bare Ru(0001) surface, C atom (in C3H7Cl2Si; bonded to 2 H, C and Si) of reacted Si(nPr)Cl3 (split into C3H7Cl2Si (on Ru) and Cl (on Ru)), adsorbate coverage of 0.99 per nm² by RPBE ΔSCF on r2SCAN+rVV10 geometries (remark: its lab check passed, but had no case like this; other products may be lower) => core-level C 1s binding energy (from the Fermi level, calibrated to one measured line) 284.03 eV
hydroxylated monoclinic HfO₂(-111) surface (2.3 terminal OH/nm², 2.3 bridging OH/nm²), C atom (in C5H13O2Si; bonded to 3 H and O; one of 2 alike) of the adsorbed product of the step O-H* + Si(nPr)(OMe)3 → O-Si(nPr)(OMe)2* + MeOH, adsorbate coverage of 0.76 per nm² by HSE06 ΔSCF on r2SCAN+rVV10 geometries (remark: its lab check passed, but had no case like this; the product may have lower forms) => core-level C 1s binding energy (from the vacuum level of the adsorbate-free surface, calibrated to one measured line) 291.33 eV
bare Mo(110) surface, C atom (bonded to 2 H, C and Al, and to Mo of the surface; one of 3 alike) of intact adsorbed AlEt3, adsorbate coverage of 0.89 per nm² by r2SCAN ΔSCF on r2SCAN+rVV10 geometries (remark: its lab check passed, but had no case like this; at best metastable, as a reacted form is lower) => core-level C 1s binding energy (from the Fermi level, calibrated to one measured line) 283.58 eV
a-Al₂O₃ (7.2 OH/nm²), C atom (bonded to 3 H and C) of intact adsorbed BuNH2, adsorbate coverage of 0.90 per nm² by PBEsol ΔSCF on r2SCAN+rVV10 geometries (remark: one small patch, and a learned potential made the glass; the surface is metastable, as it has a lower form) => core-level C 1s binding energy (from the vacuum level of the adsorbate-free surface, calibrated to one measured line) 290.11 eV
gaseous triethoxyarsine (As(OEt)3), C atom (bonded to 3 H and C; one of 3 alike), isolated molecule by HSE06 ΔSCF on r2SCAN+rVV10 geometries (remark: its lab check passed, but lacked some of these elements) => core-level C 1s binding energy (from the vacuum level, calibrated to one measured line) 290.57 eV, core-level C 1s binding-energy shift (relative to C bonded to 4 H in gaseous CH4) -0.27 eV
trimethylsilylated α-cristobalite SiO₂(101) (2.4 OSiMe3/nm², 2.4 OH/nm²), C atom (in C5H10O2; bonded to 2 O and C, and to C of the surface) of reacted tBuCOOH (turned into C6H13O2 (with CH3 from the slab, on Si)), adsorbate coverage of 0.61 per nm² by PBEsol ΔSCF on r2SCAN+rVV10 geometries (remark: its lab check passed, but had no case like this; one of several forms of this termination; other products may be lower) => core-level C 1s binding energy (from the vacuum level of the adsorbate-free surface, calibrated to one measured line) 292.97 eV
pristine CoSi₂(111) terminated by a complete Si–Co–Si triple layer, C atom (bonded to 3 H and N; one of 4 alike) of intact adsorbed Zr(NEtMe)4, adsorbate coverage of 0.91 per nm² by RPBE ΔSCF on r2SCAN+rVV10 geometries (remark: its lab check passed, but had no case like this) => core-level C 1s binding energy (from the Fermi level, calibrated to one measured line) 285.39 eV
bare W(110) surface, C atom (in C5H16NSi2; bonded to 3 H and Si; one of 5 alike) of reacted SiMe3(NHSiMe3) (split into C5H16NSi2 (on W) and CH3 (on W)), adsorbate coverage of 0.88 per nm² by r2SCAN ΔSCF on r2SCAN+rVV10 geometries (remark: its lab check passed, but had no case like this; other products may be lower) => core-level C 1s binding energy (from the Fermi level, calibrated to one measured line) 283.89 eV
gaseous bis(cyclopentadienyl)dihydridotungsten (WCp2H2), C atom (bonded to H, 2 C and W; one of 10 alike), isolated, in vacuum by HSE06 ΔSCF on r2SCAN+rVV10 geometries (remark: its lab check passed, but lacked some of these elements) => core-level C 1s binding energy (from the vacuum level, calibrated to one measured line) 290.26 eV, core-level C 1s binding-energy shift (relative to C bonded to 4 H in gaseous CH4) -0.58 eV
bare (100)-oriented silicon surface with asymmetric dimers in a primitive (2×2) pattern, C atom (in C4H10N; bonded to 3 H and C; one of 2 alike) of reacted SiH3(NEt2) (split into SiH3 (on Si) and C4H10N (on Si)), adsorbate coverage of 0.85 per nm² by HSE06 ΔSCF on r2SCAN+rVV10 geometries (remark: its lab check passed, but had no case like this; other products may be lower) => core-level C 1s binding energy (from the vacuum level of the adsorbate-free surface, calibrated to one measured line) 289.61 eV
hydroxylated monoclinic ZrO2(-111), with 4.5 bridging OH per nm², C atom (bonded to 3 H and Si; one of 3 alike) of intact adsorbed SiMe3(NMe2), coverage 0.75 per nm² by r2SCAN ΔSCF on r2SCAN+rVV10 geometries (remark: its lab check passed, but had no case like this; a bond of the surface opens) => core-level C 1s binding energy (from the vacuum level of the adsorbate-free surface, calibrated to one measured line) 289.19 eV
gaseous methoxo(methyl)bis(methylcyclopentadienyl)zirconium (Zr(MeCp)2Me(OMe)), C atom (bonded to 3 H and C; one of 2 alike), isolated, in vacuum by RPBE ΔSCF on r2SCAN+rVV10 geometries (remark: its lab check passed, but lacked some of these elements) => core-level C 1s binding energy (from the vacuum level, calibrated to one measured line) 290.38 eV, core-level C 1s binding-energy shift (relative to C bonded to 4 H in gaseous CH4) -0.46 eV